First-principles data

Task: estimate the ωB97M-V/SMD//B3LYP-D4 with no outer waters result for the aqueous equilibrium [MnF3(H2O)3]⁻ + F⁻ ⇌ [MnF4]²⁻ + 3 H2O (remark: this method missed its lab check; the method's mean absolute error on like measurements is 8.1 log units).
Answer: decadic logarithm of the complexation constant at 25 °C 12.0 and ΔrG⦵(25 °C) -68.7 kJ/mol

Task: estimate the PBE0-D3(BJ)/SMD//B3LYP-D4 with 12 explicit outer waters result for the ligand exchange [Hg(H2O)6]²⁺ + C6H4N3⁻ ⇄ [Hg(C6H5N3)(OH)(H2O)]⁺ + 4 H2O in aqueous medium (ligand, in any protonation state: benzotriazole) (remark: the same calculation in ωB97M-V/SMD missed its lab check; the method's mean absolute error on like measurements is 2.2 log units).
Answer: decadic logarithm of the complexation constant at 25 °C 10.7